DFT results

YSnF7 (space group P2_1), La-on-Y substitution (La_Y), 1 out of 4
functional: PBEsol
substitution energy: 0.2 eV

Mg2ScZn9 (space group C2/m), neutral missing Mg atom (v_Mg), 36-atom supercell, elemental reference states
functional: HSE06
remark: doubtful: it includes the strain energy of another functional's geometry
defect formation energy: 1.3 eV

Ga5P4Sb (space group Cm), Cd substituting for Ga (site 3 of 5), 1 in 15
functional: HSE06
theoretical widest gap near the Fermi level: 0.723 eV
theoretical gap between filled and empty levels: 0.000 eV

CrCoPt2 (space group P4/mmm)
functional: PBEsol+SOC
remark: doubtful
theoretical band gap: 0.0 eV

LiMoOsAl (space group F-43m)
functional: r2SCAN
lattice constant a: 6.039 Å
density: 9.653 g/cm³
mean distance to the nearest neighbour: 2.615 Å
shortest distance between two atoms: 2.615 Å

NaBa2RuO6, (110) film, about 12 Å thick, with C for the outermost O
functional: HSE06
largest spin moment on one atom: 1.168 μB

Y3Pd2Zn (space group P-3m1)
functional: HSE06
remark: doubtful: it includes the strain energy of another functional's geometry
energy of formation: -0.8 eV per atom

LiTl2TiCl6 (space group R-3), In substituting for Tl, 1 in 8
functional: vdW-DF2
density of states within about 0.4 eV of the Fermi level: 0.404 states/eV per atom
spin polarisation near the Fermi level: 99.34 %
net spin moment of the cell: 4 μB
largest spin moment on one atom: 0.956 μB

tungsten digermanide (WGe2) (space group Pnma), (001)-oriented surface, 8.5 Å slab
functional: PET-OMat-S (machine-learned potential)
surface energy: 2.0 J/m²

Ir3B2 (010) surface (space group Fdd2), 9.0 Å slab
functional: HSE06
density of states within about 0.2 eV of the Fermi level: 0.374 states/eV per atom

MgSO4 (space group I41/amd), (110) surface, 11.6 Å film
functional: LDA
remark: doubtful: it includes the strain energy of another functional's geometry
surface energy: 0.6 J/m²

RuCo2Ni2Al5 (space group Cm)
functional: MACE-MPA-0 (machine-learned potential)
volume: 12 Å³ per atom